Calculated properties

Calculations on a Zn atom (bonded to 5 O; 3.80 Å from the defect) at an O vacancy holding one H (charge -1; as H on metal; the missing O was bonded to 4 Zn; nearest metals Zn at 1.7 Å, Zn at 1.8 Å, Zn at 1.9 Å, Zn at 2.1 Å and Zn at 3.2 Å) in amorphous In-Zn oxide (In:Zn = 1:5) with LAK on r2SCAN geometries (remark: such values missed their lab check; a learned potential made the glass; it may ionize in a larger cell; metals trap two of the electrons, and in HSE06 such forms are almost never as stable as charge +1) yield a quadrupole coupling C_Q of ⁶⁷Zn of 20.7 MHz. With HSE06 on r2SCAN geometries, we obtain for a Zn atom (bonded to 3 O; to 4 O without the defect; 1.43 Å from the defect) at an O vacancy with one H 2.6 Å away (charge -1; as H on metal; the missing O was bonded to 1 Ga and 2 Zn; the metals nearest to the vacant site are Zn at 1.4 Å, Zn at 1.5 Å, Zn at 1.8 Å, Ga at 2.5 Å and Zn at 2.9 Å) in amorphous gallium zinc oxide with an atomic Ga:Zn ratio of 1:5 (remark: such values missed their lab check; a learned potential made the glass; it may ionize in a larger cell; metals trap two of the electrons, and in HSE06 such forms are almost never as stable as charge +1) a quadrupole coupling C_Q of ⁶⁷Zn of -20.2 MHz. With r2SCAN with semicore states, we obtain for a Zn atom (bonded to 4 O at 1.93 to 2.13 Å) in amorphous In-Zn oxide (In:Zn = 1:2) (defect-free, quenched sample 5) (remark: such values missed their lab check; a learned potential made the glass) a quadrupole coupling C_Q of ⁶⁷Zn of 24.7 MHz.